Simulation summary

Calculations on BiAuAg14 (space group Amm2, orthorhombic) with r2SCAN yield a mean atoms-in-molecules (AIM) basin volume for Ag of 17.7 Å3, a mean atoms-in-molecules (AIM) basin volume for Au of 20.8 Å3 and a mean atoms-in-molecules (AIM) basin volume for Bi of 21.8 Å3.

With r2SCAN+rVV10, we obtain for NiBa (space group P63/mmc, hexagonal) an ε″ (interband, 3 eV) of 10 and an ε″ (interband, 5 eV) of 3.0.

Calculations on C14H16N2O3 (space group P-1, triclinic) with r2SCAN+rVV10 yield a ΔE_f of -0.18 eV per atom.

Calculations on SnLa6S5 (space group C2/m, monoclinic) with r2SCAN+rVV10 yield a distance between the nearest lanthanum and sulfur atoms of 2.90 Å and a distance between the nearest lanthanum and tin atoms of 3.10 Å.

Calculations on InAuZr (space group P63/mmc, hexagonal) with r2SCAN yield a ΔE_f of -0.51 eV per atom.

With r2SCAN, we obtain for GaNi2Ti2 (space group Immm, orthorhombic) a NN Ni–Ni separation of 2.28 Å, a distance between the nearest nickel and gallium atoms of 2.38 Å and a distance between the nearest titanium and nickel atoms of 2.48 Å.

With r2SCAN, we obtain for YMgCo2Ni2 (space group Imm2) a number of 4d electrons per yttrium atom in filled states of 2.7, an occupied Y 4d band center relative to the Fermi level of -2.66 eV, a number of 3d electrons per cobalt atom in filled states of 7.8, an occupied Co 3d band center relative to the Fermi level of -2.39 eV, a number of 3d electrons per nickel atom in filled states of 8.9 and an occupied Ni 3d band center relative to the Fermi level of -2.14 eV.

With HSE06, we obtain for V4MgO10 (space group P-1, triclinic) a largest unsigned sphere-projected magnetic moment among vanadium sites of 0.69 μ_B.